Simulation summary

BaB2GeO6 (space group No. 148), Al incorporated on the Ge sublattice (Al_Ge), 1 in 7
functional: DFT (PBEsol)
substitution energy E_sub: -1.54 eV

BaSr2AlO4F (space group No. 140), Ca incorporated on the Sr sublattice (Ca_Sr), 1 in 8
functional: HSE06 hybrid DFT
a-axis lattice constant: 6.873 Å
unit-cell parameter c: 11.16 Å
average nearest-neighbor distance at the 8-coordinate dopant site: 2.553 Å
relative variation of the volume per atom: -1.167 %

Ba2SnTe3 (space group No. 164), neutral Ba vacancy (V_Ba), 24-atom cell
functional: HSE06 hybrid DFT
remark: doubtful: the cell, or its vacuum, may be too small for this result
computed largest gap near E_F: 0.727 eV
computed energy of the lowest unoccupied state relative to the highest occupied state: 0.594 eV

Sn2BiSbSe6 (space group No. 146)
functional: PBEsol+D3(BJ)
remark: doubtful: the k-points may have missed a band edge, or a crossing of bands
electron band mass: 0.19 mₑ